Computed values

r2SCAN+rVV10 gives initially bare Si0.5Ge0.5(100), with buckled dimers (p(2×2)), after adsorbing 3.3 Br per nm² (1.23 nm² cell) (remark: from a provisional projection; one random arrangement of the alloy) a mean ICOHP before surface modification of the Si–Ge and Si–Si backbonds that stay unbroken (surface Si that binds 1 of the added Br atoms) of -5.56 eV and a mean ICOHP of the unbroken Si–Ge and Si–Si backbonds after surface modification (surface Si bound to 1 of the added Br atoms) of -5.07 eV.